{"compound": "Rb2TaSI5", "space_group": "I4mm", "method": "OFR2", "remark": "doubtful", "reciprocal of the direction-averaged inverse hole effective mass [mₑ]": 0.792}
{"compound": "NbCoSi", "space_group": "F-43m", "system": "lattice fixed to that of VCoSi", "method": "MS2", "calculated direct band gap [eV]": 1.256}
{"compound": "AuIn3As2Te2", "space_group": "P-4m2", "system": "8 GPa", "method": "DFT (r2SCAN)", "volume [Å³/atom]": 27.6}
{"compound": "YCuSeTe", "space_group": "R-3m", "method": "GW (G₀W₀@r2SCAN)", "calculated band gap [eV]": 1.82}
{"compound": "BaMgAg2Al2", "space_group": "P-3m1", "method": "hybrid DFT (HSE06)", "enthalpy of formation [eV/atom]": -0.23}
{"compound": "MgCd2HgS4", "space_group": "I-42m", "system": "under biaxial strain of +1% in the (001) plane", "method": "PET-OMat-S (machine-learned potential)", "ΔE vs. the undeformed cell [meV per atom]": 0.760, "average in-plane normal stress (+ tensile, − compressive) [GPa]": 0.472}
{"compound": "Co3Ir", "space_group": "P-6m2", "method": "PBEsol+DMFT", "largest long-lived d-shell local moment in the paramagnetic state [Bohr magnetons]": 0.866, "largest instantaneous d-electron local moment [Bohr magnetons]": 1.653, "mass enhancement factor": 2.187}
{"compound": "Sr3VO4", "space_group": "P2/c", "method": "DFT (r2SCAN)", "lowest q = 0 optical phonon frequency ν_opt (minus sign if imaginary) [cm-1]": 93.71}
{"compound": "FrTl2TaO4", "space_group": "I-42m", "method": "DFT (LDA)", "volume [Å³/atom]": 21.2}
{"compound": "Ta2Nb2AsP3", "space_group": "Pmm2", "method": "PET-OMat-S (machine-learned potential)", "VRH shear modulus G [GPa]": 104.6, "Young's modulus E in the Hill approximation [GPa]": 264.6, "Poisson's ratio (Voigt–Reuss–Hill average)": 0.265, "vL (polycrystal) [km/s]": 6.021, "polycrystalline shear wave velocity [km/s]": 3.404, "Debye temperature (elastic) [K]": 443.1}
{"compound": "YIn2GaN4", "space_group": "Pmm2", "method": "hybrid DFT (HSE06)", "remark": "without LO-TO splitting", "top zone-centre optical mode [cm-1]": 653}
{"compound": "BaSr2GaO", "space_group": "P4/mmm", "method": "revTPSS", "enthalpy of formation [eV/atom]": -1.22}